Simulation summary

Compound; Symmetry; System; Method; Density of states N(E) averaged over approximately EF ± 0.4 eV [states/eV per atom]
orthorhombic W3Mo2GeSi9; Fmm2; neutral Mo vacancy (V(Mo)), supercell of 45 atoms; DFT (r2SCAN); 0.128